Compound & Symmetry & Theory & Mean atomic volume [Å³ per atom] \\
\hline
Zr2NbCuZn2 & P4/mmm & GGA-PBE & 17 \\